CN3Ta (C2/m) by r2SCAN+rVV10 -> V/N 14.8 Å^3/atom
intermetallic V11Mn8Al5 (P4/mmm) by r2SCAN -> density 5.68 g/cm³, cohesive energy Ec 4.25 eV atom⁻¹, density of states at the Fermi energy 0.38 per eV per atom
NaMg6NiO8 (sodium magnesium nickel oxide) (I4/mmm) by r2SCAN+U -> B0 160 GPa
W9Si (tungsten silicide) (Cmmm) by r2SCAN -> enthalpy of formation 0.05 eV atom⁻¹
SrCu2O3 (strontium copper oxide) (I41/amd) by r2SCAN+U -> density 5.42 g/cm³, E_hull (compound itself excluded from the hull) 80 meV/atom
PtZrIrS5 (platinum zirconium iridium sulfide) (P2/m), no spin by r2SCAN+rVV10 -> density 6.80 g/cm³, cohesive energy Ec 5.32 eV atom⁻¹, density of states at the Fermi energy 0.029 per eV per atom
SrCaMoTe4 (strontium calcium molybdenum telluride) (Pbam) by r2SCAN -> magnetization M 0.31 Bohr magnetons per atom
MnCoIr2 (P63/mmc) by r2SCAN -> V/N 13.5 Å^3/atom
(001) Ca2Co3Ga3GeRu surface (Pmm2) by r2SCAN -> surface energy σ 1.13 J/m2
AgCuCdGeSe4 (I-4), (102) surface by r2SCAN+rVV10 -> surface energy σ 0.51 J/m2
Fe4Ru5Rh3Sn4 (P-43m) by r2SCAN -> magnetization M 1.18 Bohr magnetons per atom
(1-11) LuMgN5O15 surface (P1) by r2SCAN -> surface energy σ 0.23 J/m2
(210) cadmium telluride surface (Pbca) by r2SCAN+rVV10 -> surface energy σ 0.33 J/m2
rubidium hexafluorosilicate (Fm-3m) by r2SCAN+rVV10 -> magnetization M 0.00 Bohr magnetons per atom
intermetallic ZrVZn (Imma) by r2SCAN -> density 6.71 g/cm³, E_hull (compound itself excluded from the hull) 51 meV/atom, cohesive energy Ec 4.11 eV atom⁻¹, density of states at the Fermi energy 0.76 per eV per atom
AlCr4SiS8 (Pmc21) by r2SCAN+U -> density 3.21 g/cm³, E_hull (compound itself excluded from the hull) 37 meV/atom, density of states at the Fermi energy 0.26 per eV per atom
(10-12) intermetallic PdPt9 surface (P-6m2) by r2SCAN -> surface energy σ 1.78 J/m2
Li4Ba4BeB29 (P4mm) by r2SCAN (remark: the magnetic order is undecided) -> maximum local magnetic moment 0.07 μ_B, net magnetization 0.02 T, magnitude of the spin polarization at the Fermi level 9 %
Ge2In2S3 (I213) by r2SCAN+rVV10 -> enthalpy of formation -0.11 eV atom⁻¹
AlSi2C2N (P63mc), (21-30) surface by r2SCAN -> surface energy σ 2.76 J/m2
AlCNSi (P3m1) by r2SCAN -> density 3.24 g/cm³, E_hull (compound itself excluded from the hull) 38 meV/atom, cohesive energy Ec 6.09 eV atom⁻¹
LiCa6Ni3O12 (lithium calcium nickel oxide) (C2) by r2SCAN -> theoretical min. direct gap 0.88 eV
NiW2O6 (P21/c) by HSE06 -> maximum local magnetic moment 1.70 μ_B, net magnetization 0.00 T, energy of the lowest non-ferromagnetic order relative to the ferromagnetic state -9 meV per magnetic atom
Ba2KMoNb2O9 (Cmcm) by HSE06 -> theoretical band gap 1.29 eV